Calculated properties

Task: estimate the PET-OMat-S (machine-learned potential) result for Ni2CoRuSi8 (space group #65).
Answer: formation energy -0.38 eV per atom

Q: What does WC give for LaOs3Si2 (space group P6/mmm)?
A: The average volume per atom is 16.8 Å^3/atom.